Computed values

Q: What does PBEsol+SOC give for the (110) surface of Ti₃Au₅ in P4/mmm, No. 123 (thickness t = 4.8 Å) (remark: doubtful: it includes the strain energy of another functional's geometry)?
A: The surface energy is 1.43 J/m2.